DFT results

Q: What does GGA-PBEsol give for a neutral Cu antisite on the Ni site (next to 3 Cu and 9 Ni) in Ni3Cu (space group C2/m) (36-atom cell, Cu-rich growth conditions)?
A: The energy of formation is 0.11 eV.

Task: estimate the HSE result for CaMg2Al2N4 (space group Cm).
Answer: mean atomic volume 11.9 Å³/atom

Q: What does GGA-PBEsol give for the (11-20) surface of Pb3Se2Te (space group P-3m1) (6.6 Å film)?
A: The surface energy per unit area is 0.55 J m-2.

Task: estimate the r²SCAN+rVV10 result for Y on the Sc site in ScIn3S6 (space group P2_1/m) (1/4 substitution).
Answer: theoretical largest Eg near the Fermi energy 1.628 eV and theoretical electronic gap between occupied and empty levels 1.628 eV

Q: What does GGA-PBEsol give for Zn3As2O8 (space group P-1)?
A: The CBM effective mass is 0.31 m_0.

Task: estimate the HISS result for Y2Pd2In (100) (space group P4/mbm) (15.3 Å thick layer) (remark: doubtful: it includes the strain energy of another functional's geometry).
Answer: surface energy per unit area 1.40 J m-2

Q: What does WC give for Hf3TiS8 (space group R-3m) (remark: doubtful: it includes the strain energy of another functional's geometry)?
A: The E_f is -1.53 eV atom⁻¹.

Q: What does LAK give for MgCu2SiSe3Te (space group Cm)?
A: The theoretical band gap is 1.39 eV.

Task: estimate the SevenNet-0 (machine-learned potential) result for a neutral Y vacancy (site 1 of 2) in Y3VPd12 (space group P4/mmm) (32-atom cell, from the pure elements).
Answer: energy of formation 4.48 eV

Q: What does PET-MAD-S 1.6 (machine-learned potential) give for BeZn3SeS3 (space group R3m)?
A: The mean atomic volume is 18.9 Å³/atom.

Q: What does r²SCAN give for a neutral Te-site vacancy (site 2 of 2) in Pb3SSeTe (space group P3m1) (36 atoms per supercell)?
A: The mean outward relaxation of the nearest neighbours around the defect is -0.186 Å and the maximum change in position of a host atom is 0.446 Å.

Task: estimate the SCAN result for a free-standing 2D crystal of HfSe2 (space group R-3m) (4 ML).
Answer: ionization energy 5.82 eV

Q: What does r²SCAN give for a neutral H interstitial in VW7 (space group P4/mmm) (32-atom cell)?
A: The density of states within about 0.4 eV of the Fermi energy is 0.376 states/eV per atom.

Q: What does r²SCAN+SOC give for PtAg2Cu3 (110) (space group Pmmm) (8.8 Å thick layer) (remark: doubtful: it includes the strain energy of another functional's geometry)?
A: The surface energy per unit area is 1.19 J m-2.

Task: estimate the vdW-DF2 result for a neutral Ta antisite on the Nb site (site 2 of 2) in TaNb2MoS8 (space group Cm) (24-site supercell, all Δμ = 0 relative to the elemental phases) (remark: doubtful: it includes the strain energy of another functional's geometry).
Answer: energy of formation 0.03 eV

Task: estimate the r²SCAN+D3(BJ)-ATM result for Ca2PtAu (010) (space group Amm2) (5.8 Å thick layer).
Answer: WF 3.05 eV

Q: What does r²SCAN+D3(BJ)-ATM give for MgTiN2 (11-20) (space group R-3m) (13.5 Å thick layer)?
A: The E_vac − E_CBM is 3.27 eV.

Task: estimate the TM result for Ca4Zn2N2BiSb (space group I4/mmm).
Answer: E_f -0.72 eV atom⁻¹

Task: estimate the evGW@r²SCAN result for InGa7AsP7 (space group Pm) (middle one of the dopant pairs).
Answer: theoretical largest Eg near the Fermi energy 1.874 eV and theoretical electronic gap between occupied and empty levels 1.874 eV

Task: estimate the r²SCAN result for Ca4Cu2S3O3 (space group C2).
Answer: average nearest-neighbor distance for oxygen atoms 1.902 Å and average nearest-neighbor distance for sulfur atoms 2.196 Å

Q: What does rev-vdW-DF2 give for YbCuBi (space group P6_3mc) (remark: doubtful: it includes the strain energy of another functional's geometry)?
A: The E_f is -0.61 eV atom⁻¹.

Q: What does HSE give for S substituting for N in H4FeNBr3 (space group P63) (1 in 4)?
A: The theoretical electronic gap between occupied and empty levels is 1.136 eV, the net spin magnetization integrated over the cell is 15 μB and the highest spin moment of any atom is 3.541 μB.

Task: estimate the HSE result for F on the O site (next to 1 Nb) in Li2TaNbO6 (space group Pmm2) (1/18 substitution) (remark: doubtful: a missing or small moment may come from starting with too little spin, or none).
Answer: theoretical largest Eg near the Fermi energy 3.219 eV, theoretical electronic gap between occupied and empty levels 0.000 eV, net spin magnetization integrated over the cell 0.000 μB and highest spin moment of any atom 0.000 μB

Q: What does SevenNet-l3i5 (machine-learned potential) give for LaSc2Al2 (space group P4/mbm)?
A: The GH is 26.17 GPa, the E_VRH is 68.63 GPa, the C11 is 92.75 GPa, the C12 is 50.79 GPa, the C13 is 36.05 GPa and the C33 is 114.1 GPa.

Task: estimate the r²SCAN result for HgGeSe (space group Pmn21) (remark: doubtful: it relaxed to a cell whose proportions differ from the given one's by over 8%).
Answer: E_f -0.10 eV atom⁻¹

Task: estimate the r²SCAN result for a neutral Al antisite on the Ga site (site 2 of 3) in Ga2AlP3 (space group P-4m2) (48-site supercell, all Δμ = 0 relative to the elemental phases).
Answer: energy of formation -0.45 eV

Task: estimate the GGA-PBEsol result for AlSi6CGe6 (space group P1) (close pair) (remark: doubtful).
Answer: pair interaction energy (negative = attractive) -0.184 eV

Task: estimate the r²SCAN result for a neutral Se-site vacancy (site 3 of 3) in Nb2W2S5Se3 (space group Cm) (24-site supercell, all Δμ = 0 relative to the elemental phases) (remark: doubtful: it includes the strain energy of another functional's geometry).
Answer: energy of formation 3.28 eV

Q: What does HSE give for LiZrRhPb (space group F-43m)?
A: The theoretical minimum direct energy gap is 2.207 eV.

Task: estimate the r²SCAN result for Nb2Ti3C5 (space group C2/m).
Answer: mean atomic volume 10.6 Å³/atom

Task: estimate the r²SCAN+SOC result for Mg3AgCu2 (space group P4/mmm) (remark: doubtful: it includes the strain energy of another functional's geometry).
Answer: E_f -0.11 eV atom⁻¹

Task: estimate the MS-PBEl result for Pt5S2Se3Te5 (space group P3m1).
Answer: density of states within about 0.4 eV of the Fermi energy 0.306 states/eV per atom